Simulation summary

* SrAg2IrF8 (space group P2/m): r2SCAN energy of formation -2.14 eV per atom